Computed values

We ran ωB97M-V/SMD//B3LYP-D4 on the second TS in the aqueous Zn-Se bond-breaking reaction between HCl and the Zn(OH)(H₂O)₂-SeH cluster model of ZnSe (3 further explicit waters, etchant at 1 mol/L, its parts already together, a path on which the metal first binds the new group; at this point: Zn-Se breaks) and found that its Zn-Se WBO (bond to leaving group) is 0.06, its net atomic charge of the zinc centre from intrinsic atomic orbitals is 1.50 e and its leaving Se atom charge (IAO) is -0.87 e.